Calculated properties

LuAg$_2$FeO$_4$ in #12 by WC -> net magnetic moment 0.62 μB per atom